| crystal | case | functional | remark | Zn 1s XPS binding energy shift (initial-state approximation) referenced to the mean of all Zn sites in the defect-free film [eV] | initial-state ΔBE(Zn 1s) vs. the same atom without the defect [eV] |
|---|---|---|---|---|---|
| amorphous InGaZnO4 (cooled at 3 K/ps) | Zn atom (bonded to 5 O; 3.75 Å from the defect) at an O vacancy holding one H (charge -1; as H on metal; the missing O was bonded to 2 In, 1 Ga and 1 Zn; nearest metals Zn at 1.7 Å, Ga at 1.7 Å, In at 2.0 Å, In at 2.3 Å and Zn at 3.2 Å) | r2SCAN | not checked against measurements; a learned potential made the glass; it may ionize in a larger cell; metals trap two of the electrons, and in HSE06 such forms are almost never as stable as charge +1; without the cell's charged background, about 0.2 eV higher per unit of positive charge; with the core hole its sign may differ | -0.22 | 0.05 |